Simulation summary

We ran optB88-vdW//rev-vdW-DF2 on the reaction HCOOH* → CHOH* + O* on Rh(111) precovered with 9.9 F per nm² (1.01 nm² cell) (remark: the same calculation in rev-vdW-DF2 missed its lab check on clean surfaces' barriers; the barrier may be too high, as the path starts above the reactants' lowest state; only an estimate, as no saddle converged) and found that its activation energy from the adsorbed reactant is 2.68 eV, its reverse activation barrier from the separately adsorbed products is 1.70 eV and its transition-state energy relative to the gas-phase reactant is 1.17 eV.
We ran rev-vdW-DF2 on (CH3)3CNH2* → CH3C(CH2)(CH3)NH2* + H* on Mo(110) precovered with 10.7 CO/nm² (surface cell area 1.12 nm²) (remark: this method missed its lab check on clean surfaces' barriers) and found that its activation energy from the adsorbed reactant is 0.68 eV.
We ran r2SCAN+rVV10//rev-vdW-DF2 on CH3OH(ads) → CH3O(ads) + H(ads) on Ru(10-15) at a PhEt precoverage of 1.8 nm⁻² (1.69 nm² cell, PhEt: ethylbenzene) (remark: the same calculation in rev-vdW-DF2 missed its lab check on clean surfaces' barriers) and found that its activation energy from the adsorbed reactant is 0.38 eV and its reverse activation barrier from the separately adsorbed products is 1.56 eV.